[r2SCAN-D4//ωB97X-D3(BJ)] gas-phase ion-pair formation e⁻ + 1-C4F8 → CF3CFCFCF2⁺ + F⁻ + e⁻, parent molecule: octafluoro-1-butene (remark: not checked against measurements): Eth (thermochemical, 0 K) = 9.39 eV
[CCSD(T)//ωB97X-D3(BJ)] gas-phase ion-pair formation e⁻ + GaMeF2 → GaMeF⁺ + F⁻ + e⁻ (remark: not checked against measurements): Eth (thermochemical, 0 K) = 9.55 eV
[CCSD(T)//ωB97X-D3(BJ)] formation of the AsF⁺/H⁻ ion pair in electron collisions with free AsHF molecules (remark: not checked against measurements): Eth (thermochemical, 0 K) = 11.37 eV
[PBE0-D3(BJ)//ωB97X-D3(BJ)] dissociative electron capture by gaseous FeF(CO)2 to form the FeF(CO)⁻ anion and neutral CO (remark: not checked against measurements; a ground state's spin is unsure): Eth (thermochemical, 0 K) = -0.34 eV
[CCSD(T)//ωB97X-D3(BJ)] gas-phase dissociative electron attachment e⁻ + AlMe3(NCMe) → AlMe2(NCMe)⁻ + CH3, NCMe: acetonitrile (remark: not checked against measurements): Eth (thermochemical, 0 K) = 2.65 eV
[CCSD(T)//ωB97X-D3(BJ)] loss of a neutral B atom on electron ionization of gaseous B(CO) to leave CO⁺ and 2 free electrons (remark: not checked against measurements): Eth (thermochemical, 0 K) = 14.74 eV
[r2SCAN-D4//ωB97X-D3(BJ)] gas-phase electron-impact dissociative ionization e + SiF3O → SiOF2⁺ + F + 2e (remark: not checked against measurements): Eth (thermochemical, 0 K) = 15.78 eV
[r2SCAN-D4//ωB97X-D3(BJ)] gas-phase ion-pair formation e⁻ + ZnCl2(OMe2) → ZnCl2⁻ + Me2O⁺ + e⁻ (remark: not checked against measurements): Eth (thermochemical, 0 K) = 8.99 eV
[B2GP-PLYP-D3(BJ)//ωB97X-D3(BJ)] gas-phase dissociative ionization e⁻ + Zn(OSiMe3) → Zn⁺ + OSiMe3 + 2 e⁻ (remark: not checked against measurements): Eth (thermochemical, 0 K) = 11.40 eV
[CCSD(T)//ωB97X-D3(BJ)] electron-induced loss of a singly charged iodine cation from gas-phase SiBr2I2 leaving neutral SiBr2I and 2 free electrons (remark: not checked against measurements): Eth (thermochemical, 0 K) = 13.12 eV
[PBE0-D3(BJ)//ωB97X-D3(BJ)] gas-phase dissociative ionization e⁻ + ZnCl2(NCMe) → ZnCl2 + MeCN⁺ + 2 e⁻, NCMe: acetonitrile (remark: not checked against measurements): Eth (thermochemical, 0 K) = 12.41 eV
[r2SCAN-D4//ωB97X-D3(BJ)] gas-phase dissociative electron attachment e⁻ + HfCp2(OH)2 → HfCp(OH)2 + Cp⁻ (remark: not checked against measurements): Eth (thermochemical, 0 K) = 1.82 eV
[B2GP-PLYP-D3(BJ)//ωB97X-D3(BJ)] gas-phase dissociative attachment (e + HfH3(SH) → SH⁻ + HfH3) (remark: not checked against measurements): Eth (thermochemical, 0 K) = 2.20 eV
[r2SCAN-D4//ωB97X-D3(BJ)] electron-induced loss of a singly charged chlorine cation from gas-phase RhOCl leaving neutral RhO and 2 free electrons (remark: not checked against measurements): Eth (thermochemical, 0 K) = 16.51 eV
[r2SCAN-D4//ωB97X-D3(BJ)] Cl-loss channel forming PtOCl⁻ in DEA to gaseous PtOCl2 (remark: not checked against measurements; a ground state's spin is unsure): Eth (thermochemical, 0 K) = -1.05 eV
[CCSD(T)//ωB97X-D3(BJ)] gas-phase dissociative ionization e⁻ + PhSH → C6H5S⁺ (SMILES [S]c1ccccc1) + H + 2 e⁻, parent molecule: benzenethiol (remark: not checked against measurements; a ground state's spin is unsure; spin-contaminated): Eth (thermochemical, 0 K) = 11.82 eV
[r2SCAN-D4//ωB97X-D3(BJ)] gas-phase electron-impact dissociative ionization e + SiF3I → SiF3⁺ + I + 2e (remark: not checked against measurements): Eth (thermochemical, 0 K) = 12.54 eV
[PBE0-D3(BJ)//ωB97X-D3(BJ)] reaction B(GeH3)Cl2(g) + e⁻ → BCl2⁺(g) + GeH3⁻(g) + e⁻ (remark: not checked against measurements): Eth (thermochemical, 0 K) = 9.24 eV
[B2GP-PLYP-D3(BJ)//ωB97X-D3(BJ)] gas-phase dissociative ionization e⁻ + Sc(OMe) → Sc + OCH3⁺ (rearranged) + 2 e⁻ (remark: not checked against measurements; spin-contaminated): Eth (thermochemical, 0 K) = 11.69 eV
[r2SCAN-D4//ωB97X-D3(BJ)] the gas-phase dissociative ionization e⁻ + CoI(CO)3 → CoI(CO)2 + CO⁺ + 2 e⁻ (remark: not checked against measurements; a ground state's spin is unsure): Eth (thermochemical, 0 K) = 15.12 eV
[ωB97M-V//ωB97X-D3(BJ)] the gas-phase ion-pair formation e⁻ + MoBr2(CO)3 → MoBr(CO)3⁺ + Br⁻ + e⁻ (remark: not checked against measurements; far from the other functionals; a ground state's spin is unsure): Eth (thermochemical, 0 K) = 7.36 eV
[B2GP-PLYP-D3(BJ)//ωB97X-D3(BJ)] dissociative electron capture by gaseous TaF5(C2H4) to form the TaF5⁻ anion and neutral C2H4 (remark: not checked against measurements): Eth (thermochemical, 0 K) = -0.63 eV
[ωB97M-V//ωB97X-D3(BJ)] gas-phase electron-impact dissociative ionization e + SiOI2 → SiI2⁺ + O + 2e (remark: not checked against measurements): Eth (thermochemical, 0 K) = 14.17 eV
[B2GP-PLYP-D3(BJ)//ωB97X-D3(BJ)] dissociative electron capture by gaseous IrF2(NH2) to form the IrF2⁻ anion and neutral NH2 (remark: not checked against measurements): Eth (thermochemical, 0 K) = 0.03 eV